## ZrSi2 (C2/c), Pb substituting for Si (next to 4 Si and 4 Zr), 1 in 20
r²SCAN+rVV10+SOC results
density of states N(E) averaged over approximately EF ± 0.4 eV: 0.264 states/eV per atom

## Sn₂Cu (No. 225), (1 1 0) surface plane, 11.3 Å thick film
BEEF-vdW results
remark: doubtful: it includes the strain energy of another functional's geometry
surface energy per unit area: 0.44 J m-2

## CaAsSe3 (P1), Cl substituting for Se (site 4 of 6), 1 in 18
DFT-LDA results
remark: doubtful: it includes the strain energy of another functional's geometry
substitutional energy: -0.99 eV

## Ga₅PAs₃Sb (No. 160), substitutional silicon impurity at the arsenic site (site 1 of 3), 1 out of 12
r2SCAN meta-GGA results
remark: doubtful: the moment doesn't fit the electron count, so bands are partly filled on this k-mesh
net spin magnetisation per cell: 0.555 μB
maximum atom-resolved spin moment: 0.051 μB

## InIr₄Sc₅ (No. 123)
DFT (PBEsol) results
elastic stiffness constant C44: 68.90 GPa
Poisson's ratio (Hill): 0.266
longitudinal wave velocity of the polycrystalline aggregate: 4.600 km s⁻¹
S-wave velocity of the polycrystalline material: 2.596 km s⁻¹
Debye characteristic temperature from elastic data: 330.9 K

## ZnSe (No. 59), (1 0 0) surface plane, 4.0 Å thick film
HSE06 hybrid DFT results
computed direct gap Eg,dir: 3.501 eV
experiment: bulk ZnSe (zincblende, F-43m): band gap 2.7 eV (298 K)

## MgCa₂Ba (No. 99)
HSE06 hybrid DFT results
density of states N(E) averaged over approximately EF ± 0.2 eV: 0.922 states/eV per atom
average Fermi velocity: 3.305 10⁵ m/s

## CaHI (P4/nmm), sheet, 1 layer
PBEsol+D3(BJ) results
ionization energy: 6.59 eV